RbCeMgTe3 (Cmcm) was studied in r²SCAN+rVV10, where its Mg–Te nearest-neighbor distance equals 2.76 Å, its Ce–Te nearest-neighbor distance equals 3.20 Å and its Rb–Te nearest-neighbor distance equals 3.67 Å. Within r²SCAN+rVV10, monoclinic Ca2PbMgBr8 (P2/m, no. 10) is found to have a Mg–Br nearest-neighbor distance of 2.67 Å, a Ca–Br nearest-neighbor distance of 2.88 Å and a Pb–Br nearest-neighbor distance of 2.98 Å. tetragonal La2CuZn (P4/mmm, no. 123) was studied in DFT (r2SCAN), where its La–Cu nearest-neighbor distance equals 3.17 Å and its La–Zn nearest-neighbor distance equals 3.25 Å. monoclinic Cd2Ge3O8 (C2/m, no. 12) was studied in DFT (r2SCAN), where its Ge–O nearest-neighbor distance equals 1.86 Å and its Cd–O nearest-neighbor distance equals 2.21 Å. triclinic Rb2Cu3PuF12 (P-1, no. 2) was studied in r²SCAN+U, where its Cu–F nearest-neighbor distance equals 1.89 Å, its Pu–F nearest-neighbor distance equals 2.16 Å and its Rb–F nearest-neighbor distance equals 3.07 Å. Within r²SCAN+rVV10, monoclinic Ca2InSbP (P21/m, no. 11) is found to have an In–P nearest-neighbor distance of 2.57 Å, a Ca–P nearest-neighbor distance of 2.90 Å and an In–Sb nearest-neighbor distance of 3.14 Å. BaSrCa2Pd (P4/mmm) was studied in DFT (r2SCAN), where its Ca–Pd nearest-neighbor distance equals 2.93 Å, its Sr–Pd nearest-neighbor distance equals 3.03 Å and its Ba–Sr nearest-neighbor distance equals 4.14 Å. Within r²SCAN+rVV10, triclinic C16H14INS (P-1, no. 2) is found to have a C–H nearest-neighbor distance of 1.08 Å, a C–C nearest-neighbor distance of 1.36 Å, a C–N nearest-neighbor distance of 1.36 Å, a C–S nearest-neighbor distance of 1.70 Å and a H–I nearest-neighbor distance of 2.89 Å. Within DFT (r2SCAN), tetragonal W2Ru5ZnB2 (P4/mbm, no. 127) is found to have a Ru–B nearest-neighbor distance of 2.12 Å, a Ru–Zn nearest-neighbor distance of 2.55 Å and a W–B nearest-neighbor distance of 2.55 Å. Within DFT (r2SCAN), orthorhombic Fe3Pt (Cmcm, no. 63) is found to have a Fe–Fe nearest-neighbor distance of 2.51 Å and a Fe–Pt nearest-neighbor distance of 2.51 Å. V3Cr5 (P4/mmm) was studied in DFT (r2SCAN), where its Cr–Cr nearest-neighbor distance equals 2.52 Å and its V–Cr nearest-neighbor distance equals 2.53 Å. Within r²SCAN+rVV10, TlPuS2 (P63/mmc) is found to have a Pu–S nearest-neighbor distance of 2.80 Å and a Tl–S nearest-neighbor distance of 3.24 Å. Within DFT (r2SCAN), Na2UTiS4 (P2/m) is found to have a Ti–S nearest-neighbor distance of 2.60 Å, a U–S nearest-neighbor distance of 2.70 Å and a Na–S nearest-neighbor distance of 2.81 Å. Within r²SCAN+rVV10, triclinic C6H6CdINO3 (P-1, no. 2) is found to have a H–O nearest-neighbor distance of 0.97 Å, a H–C nearest-neighbor distance of 1.08 Å, a C–O nearest-neighbor distance of 1.25 Å, a N–C nearest-neighbor distance of 1.33 Å, a C–C nearest-neighbor distance of 1.39 Å and a N–Cd nearest-neighbor distance of 2.29 Å. trigonal ordered CaIn1.5Ga0.5 (P3m1, no. 156) was studied in DFT (r2SCAN), where its In–Ga nearest-neighbor distance equals 2.87 Å, its In–In nearest-neighbor distance equals 2.88 Å, its Ca–Ga nearest-neighbor distance equals 3.11 Å and its Ca–In nearest-neighbor distance equals 3.18 Å. triclinic KAg2(CO3)2 (P-1, no. 2) was studied in DFT (r2SCAN), where its C–O nearest-neighbor distance equals 1.27 Å, its Ag–O nearest-neighbor distance equals 2.14 Å and its K–O nearest-neighbor distance equals 2.65 Å. Within DFT (r2SCAN), hexagonal Mn6Ge2B (P-62m, no. 189) is found to have a Mn–B nearest-neighbor distance of 2.20 Å and a Mn–Ge nearest-neighbor distance of 2.54 Å. apatite-type Sr5V3O12Br was studied in DFT (r2SCAN), where its V–O nearest-neighbor distance equals 1.70 Å, its Sr–O nearest-neighbor distance equals 2.43 Å and its Sr–Br nearest-neighbor distance equals 3.24 Å. Within DFT (r2SCAN), monoclinic Li3Dy2HoSe6 (C2/m, no. 12) is found to have a Li–Se nearest-neighbor distance of 2.83 Å, a Ho–Se nearest-neighbor distance of 2.84 Å and a Dy–Se nearest-neighbor distance of 2.85 Å. tetragonal FrCs8 (I4/mmm, no. 139) was studied in DFT (r2SCAN), where its Cs–Cs nearest-neighbor distance equals 5.42 Å and its Fr–Cs nearest-neighbor distance equals 5.42 Å. Within r²SCAN+rVV10, C13H16N2O5 (P-1) is found to have a H–N nearest-neighbor distance of 1.01 Å, a C–H nearest-neighbor distance of 1.08 Å, a C–O nearest-neighbor distance of 1.22 Å, an O–N nearest-neighbor distance of 1.22 Å and a C–C nearest-neighbor distance of 1.38 Å. orthorhombic SrTiSi2O7 (Cmcm, no. 63) was studied in DFT (r2SCAN), where its Si–O nearest-neighbor distance equals 1.59 Å, its Ti–O nearest-neighbor distance equals 1.66 Å and its Sr–O nearest-neighbor distance equals 2.66 Å. Within r²SCAN+U, rhombohedral NiIn2GeO6 (R3, no. 146) is found to have a Ge–O nearest-neighbor distance of 1.88 Å, a Ni–O nearest-neighbor distance of 2.03 Å and an In–O nearest-neighbor distance of 2.10 Å. Within r²SCAN+rVV10, monoclinic Y3CoTe (P21/m, no. 11) is found to have a Co–Co nearest-neighbor distance of 2.26 Å, an Y–Co nearest-neighbor distance of 2.76 Å and an Y–Te nearest-neighbor distance of 3.15 Å. Within r²SCAN+rVV10, orthorhombic Ba2SrTe3 (Immm, no. 71) is found to have a Sr–Te nearest-neighbor distance of 3.37 Å and a Ba–Te nearest-neighbor distance of 3.46 Å. PdRh3Te6 (R3) was studied in DFT (r2SCAN), where its Rh–Te nearest-neighbor distance equals 2.64 Å and its Pd–Te nearest-neighbor distance equals 2.69 Å. Within DFT (r2SCAN), tetragonal La4Rh2Au (I-42d, no. 122) is found to have a La–Rh nearest-neighbor distance of 2.76 Å and a La–Au nearest-neighbor distance of 3.03 Å. Zr4CTe5 (C2/m) was studied in r²SCAN+rVV10, where its Zr–C nearest-neighbor distance equals 2.32 Å and its Zr–Te nearest-neighbor distance equals 2.85 Å. Within DFT (r2SCAN), monoclinic Mg2[B2O4(OH)](OH) (P21/c, no. 14) is found to have a H–O nearest-neighbor distance of 0.97 Å, a B–O nearest-neighbor distance of 1.35 Å and a Mg–O nearest-neighbor distance of 2.03 Å. Within r²SCAN+rVV10, orthorhombic MgMn3Se4 (Pmn21, no. 31) is found to have a Mn–Se nearest-neighbor distance of 2.51 Å and a Mg–Se nearest-neighbor distance of 2.56 Å. orthorhombic NbAl (Cmmm, no. 65) was studied in DFT (r2SCAN), where its Al–Al nearest-neighbor distance equals 2.82 Å and its Nb–Nb nearest-neighbor distance equals 2.82 Å. C11H14N2O4S (P21) was studied in r²SCAN+rVV10, where its H–N nearest-neighbor distance equals 1.02 Å, its C–H nearest-neighbor distance equals 1.08 Å, its C–O nearest-neighbor distance equals 1.22 Å, its C–C nearest-neighbor distance equals 1.34 Å and its O–S nearest-neighbor distance equals 1.44 Å.